Computed values

intermetallic La<sub>6</sub>Ru<sub>2</sub>Zn(010) surface (space group C2/m), thickness t = 5.2 Å | r²SCAN | surface energy σ 0.57 J/m²
intermetallic WPd<sub>8</sub>(110) surface (space group I4/mmm), thickness t = 5.8 Å | SevenNet-0 (machine-learned potential) | surface energy σ 1.42 J/m²
hafnium cobalt germanide (HfCo<sub>4</sub>Ge<sub>6</sub>) (space group I-42m), (001) slab, thickness t = 12.8 Å | GAM (remark: doubtful: it includes the strain energy of another functional's geometry) | surface energy σ 1.02 J/m²
intermetallic MoIr<sub>2</sub>(001) surface (space group I4<sub>1</sub>/amd), thickness t = 11.5 Å | r²SCAN | surface energy σ 3.48 J/m²
Sr4PbS5 (space group I4/mmm), (100) surface, 4.2 Å film | GGA-PBEsol | surface energy σ 0.66 J/m²
calcium lanthanum sulfide (CaLaS<sub>2</sub>) (space group P4/mmm), (110) slab, thickness t = 14.3 Å | optB88-vdW (remark: doubtful: it includes the strain energy of another functional's geometry) | surface energy σ 0.74 J/m²
Mg2TaN3 (space group Cmc21), (100) surface, 5.1 Å film | HSE06 | surface energy σ 1.28 J/m²
lithium platinum oxide (Li<sub>2</sub>PtO<sub>3</sub>) (space group C2/m), (010) slab, thickness t = 9.0 Å | r²SCAN | surface energy σ 3.06 J/m²
platinum nickel phosphide (Pt<sub>6</sub>Ni<sub>5</sub>P) (space group Immm), (001) slab, thickness t = 11.5 Å | HSE06 (remark: doubtful: it includes the strain energy of another functional's geometry) | surface energy σ 1.90 J/m²
ZrNbAlC (space group P-6m2), (11-20) surface, 6.3 Å film | GGA-PBEsol | surface energy σ 2.44 J/m²
Ni<sub>2</sub>La<sub>2</sub>GeSi(11-20) surface (space group P-6m2), thickness t = 4.1 Å | GGA-PBEsol | surface energy σ 1.43 J/m²
Mo2RuCu (space group P4mm), (110) surface, 6.7 Å film | LDA (remark: doubtful: it includes the strain energy of another functional's geometry) | surface energy σ 2.53 J/m²
lithium iridium oxide (Li<sub>4</sub>IrO<sub>5</sub>) (space group I4/m), (100) slab, thickness t = 9.9 Å | GGA-PBEsol (remark: doubtful: the cell's symmetry or starting geometry may have kept it from a lower structure) | surface energy σ 1.76 J/m²
Sr2GaSbP (space group P21/m), (010) surface, 8.8 Å film | r²SCAN | surface energy σ 0.53 J/m²
SnCs<sub>2</sub>Br<sub>4</sub>I<sub>2</sub>(100) surface (space group I4/mmm), thickness t = 4.0 Å | PET-OMat-S+D3(BJ) (machine-learned potential) | surface energy σ 0.15 J/m²
NiSbAs(110) surface (space group Pmn2<sub>1</sub>), thickness t = 8.9 Å | HSE03+SOC (remark: doubtful: it includes the strain energy of another functional's geometry) | surface energy σ 0.59 J/m²
La2AsSe (space group P4/mmm), (110) surface, 6.1 Å film | r²SCAN | surface energy σ 0.64 J/m²
intermetallic Ag<sub>5</sub>Sn(010) surface (space group Cmmm), thickness t = 6.0 Å | GGA-PBEsol | surface energy σ 1.18 J/m²
Zn<sub>3</sub>Sr<sub>2</sub>As<sub>2</sub>O<sub>2</sub>(100) surface (space group I4/mmm), thickness t = 4.1 Å | GGA-PBEsol | surface energy σ 0.86 J/m²
Bi<sub>2</sub>SSe<sub>2</sub>(010) surface (space group Pnma), thickness t = 4.1 Å | r2SCAN+D3(BJ)-ATM (remark: doubtful: it includes the strain energy of another functional's geometry) | surface energy σ 0.32 J/m²
intermetallic V<sub>3</sub>CoNi<sub>2</sub>(110) surface (space group P4/mmm), thickness t = 3.5 Å | HSE06 (remark: doubtful: it includes the strain energy of another functional's geometry) | surface energy σ 2.82 J/m²
iron antimonide (FeSb<sub>2</sub>) (space group Pnnm), (010) slab, thickness t = 6.4 Å | GGA-PBEsol | surface energy σ 1.22 J/m²
intermetallic SrMgGa<sub>4</sub>(11-20) surface (space group P-6m2), thickness t = 11.0 Å | r²SCAN | surface energy σ 0.75 J/m²
intermetallic Sc<sub>5</sub>RhGa<sub>4</sub>(110) surface (space group P4/mmm), thickness t = 4.7 Å | HSE06 (remark: doubtful: it includes the strain energy of another functional's geometry) | surface energy σ 1.34 J/m²
intermetallic VCr(110) surface (space group Imma), thickness t = 9.4 Å | GGA-PBEsol | surface energy σ 3.49 J/m²
magnesium hafnium arsenide (MgHfAs<sub>2</sub>) (space group R-3m), (11-20) slab, thickness t = 5.7 Å | LDA (remark: doubtful: it includes the strain energy of another functional's geometry) | surface energy σ 1.47 J/m²
HfPdZn2 (space group F-43m), (110) surface, 8.9 Å film | r2SCAN+rVV10 (remark: doubtful: it includes the strain energy of another functional's geometry) | surface energy σ 1.82 J/m²
intermetallic Ag<sub>2</sub>In(001) surface (space group Cmcm), thickness t = 4.8 Å | PET-OMat-S (machine-learned potential) | surface energy σ 0.53 J/m²
intermetallic YPd<sub>2</sub>Sn(10-10) surface (space group P6<sub>3</sub>/mmc), thickness t = 3.9 Å | HSE06 (remark: doubtful: it includes the strain energy of another functional's geometry) | surface energy σ 1.53 J/m²
SrCaAg (space group C2/m), (001) surface, 21.7 Å film | PBEsol+D3(BJ) (remark: doubtful: it includes the strain energy of another functional's geometry) | surface energy σ 0.78 J/m²
LaCa<sub>2</sub>SbO<sub>6</sub>(001) surface (space group P2<sub>1</sub>/c), thickness t = 12.3 Å | r²SCAN (remark: doubtful: the cells may differ in a second way, such as a distortion that only some of them made, so their differences needn't come from the stated change) | surface energy σ 1.45 J/m²
TiRuO4 (space group P21/c), (001) surface, 9.7 Å film | r²SCAN | surface energy σ 1.41 J/m²